First-principles data

Crystal	Space group	Functional	Hyperbolic bandwidth [eV]	Average interband dielectric loss factor ε″ over the 800–2500 nm band
La2Ir3AgGe4	P-4m2	r2SCAN	0.00	44
Sc2Pt2Zn	P4/mbm	r2SCAN	0.00	42
LaIr2PdAl4	R-3m	r2SCAN	0.00	39
CaRh2Sn2	P4/nmm	r2SCAN	0.00	43
LiRhSn4	I4/mcm	r2SCAN	0.00	41
Cu6ZnGa2	C2/m	r2SCAN	0.00	14
CuAl	P21/m	r2SCAN	0.00	39
Sc6CuIn2	P-62m	r2SCAN	0.00	23
YZrPd2	Amm2	r2SCAN	0.00	37
Mg4Ag15Ga	P4/mmm	r2SCAN	0.00	12
Ni5Zn	Cmmm	r2SCAN	0.00	50
Ni2Al9	P21/c	r2SCAN	0.00	68
CaPdZn2Ge	Imm2	r2SCAN	0.00	25
ThAl2	P6/mmm	r2SCAN	0.00	41
Mg7Zr	P-6m2	r2SCAN	0.00	48
Mg4NiAg3	P4/mmm	r2SCAN	0.00	20
CaAg8Zn4	I4/mmm	r2SCAN	0.00	40
Au3Zn2Al2	C2/m	r2SCAN	0.00	34
RhPtZnGa	Pmmm	r2SCAN	0.00	34
LaNiRhGaP	P4/nmm	r2SCAN	0.00	25
ScV3B8	P6/mmm	r2SCAN	0.00	41
La2Ga3Si	Fmmm	r2SCAN	0.00	14
Au6Zn12Sn	R-3m	r2SCAN	0.00	73
Mg15Zr	P-6m2	r2SCAN	0.00	76
Sr6Au5Bi	Cmmm	r2SCAN	0.00	21
ScNi4P2	P42/mnm	r2SCAN	0.00	43
VNi9In2	P4/mmm	r2SCAN	0.00	69
Ni3Zn2	R-3m	r2SCAN	0.00	31
IrZnGe	P4/nmm	r2SCAN	0.00	4.8
SrPt2ZnGa	I-4m2	r2SCAN	0.00	27
In5Ga2Sn4	P2/m	r2SCAN	0.00	114
MgGaSn	P-1	r2SCAN	0.00	62